Task: estimate the GGA-PBE result for Lu2Hf2BS3 (space group R-3m, no. 166) (no spin).
Answer: theoretical energy gap 0.00 eV

Task: estimate the HSE result for BaBeSi2O6 (space group Cc, no. 9).
Answer: theoretical energy gap 7.29 eV

Q: What does r2SCAN+rVV10 give for kusachiite (Bi2CuO4)?
A: The theoretical energy gap is 1.26 eV.
Experimentally, it has an optical gap of 1.76 eV (UV-vis absorption edge).

Q: What does r²SCAN give for NaSr2OsTc2O9 (space group P-3, no. 147)?
A: The theoretical energy gap is 0.96 eV.